Compound & Symmetry & System & Theory & Remark & E$_f$ [eV/atom] \\
\hline
Mg3Zn5O8 & P3m1 & P3m1 order with 38% unlike pairs & MACE-MPA-0+D3(BJ) (machine-learned potential) & - & -2.1 \\
TiHfSr$_2$O$_6$ & P4/mmm, #123 & - & LAK & doubtful: it includes the strain energy of another functional's geometry & -3.6 \\